When Ba4W3O12 in R-3m is calculated with r2SCAN+rVV10, the highest magnetic moment on any atom is 0.49 Bohr magnetons, the magnetisation μ0M is 0.00 T, the unsigned degree of spin polarisation at EF is 0.00 % and the FM stabilisation energy against the most favourable competing order is -19 meV per magnetic atom.

We ran r²SCAN on Mn2Be6Si in P-3m1 and found that its highest magnetic moment on any atom is 2.93 Bohr magnetons, its magnetisation μ0M is 0.00 T, its unsigned degree of spin polarisation at EF is 0.00 % and its FM stabilisation energy against the most favourable competing order is -123 meV per magnetic atom.

We ran r²SCAN on PaSiSe in I4/mmm (remark: the magnetic order is undecided) and found that its highest magnetic moment on any atom is 0.13 Bohr magnetons, its magnetisation μ0M is 0.03 T, its unsigned degree of spin polarisation at EF is 19 % and its FM stabilisation energy against the most favourable competing order is 1 meV per magnetic atom.

When nickel sulphate in Cmcm is calculated with r²SCAN, the highest magnetic moment on any atom is 1.68 Bohr magnetons, the magnetisation μ0M is 0.00 T and the FM stabilisation energy against the most favourable competing order is -16 meV per magnetic atom. Experiment gives NiSO4 (Cmcm) an ordered moment of 2.1 μB (CrVO4 type, for Ni, neutron diffraction).

We ran r2SCAN+rVV10 on NiAs-type vanadium monotelluride and found that its highest magnetic moment on any atom is 2.51 Bohr magnetons, its magnetisation μ0M is 0.00 T and its FM stabilisation energy against the most favourable competing order is -164 meV per magnetic atom.

We ran r²SCAN on Sc3O in P6_322 and found that its highest magnetic moment on any atom is 0.21 Bohr magnetons, its magnetisation μ0M is 0.00 T, its unsigned degree of spin polarisation at EF is 0.00 % and its FM stabilisation energy against the most favourable competing order is -5 meV per magnetic atom.

We ran r2SCAN+rVV10 on BaLa7Sb6 in P2_1 (remark: the magnetic order is undecided) and found that its highest magnetic moment on any atom is 0.21 Bohr magnetons, its magnetisation μ0M is 0.08 T, its unsigned degree of spin polarisation at EF is 4 % and its FM stabilisation energy against the most favourable competing order is 1 meV per magnetic atom.

When AgBiMnTeO6 in P2_1 is calculated with HSE, the highest magnetic moment on any atom is 4.17 Bohr magnetons, the magnetisation μ0M is 0.00 T and the FM stabilisation energy against the most favourable competing order is -9 meV per magnetic atom.